Calculated properties

Calculations on the (10-10) surface of aluminum trifluoride (AlF3) (P6/mmm) with r²SCAN+rVV10 yield a surface energy γ of 0.7 J m⁻².
Calculations on the (100) surface of PaSb (Fm-3m) with r²SCAN yield a surface energy γ of 0.8 J m⁻².
With GGA-PBE, we obtain for the (100) surface of rocksalt thorium monoselenide a surface energy γ of 0.7 J m⁻².
Calculations on the (221) surface of L12 PtAu3 (Pm-3m) with r²SCAN+rVV10 yield a surface energy γ of 1.6 J m⁻².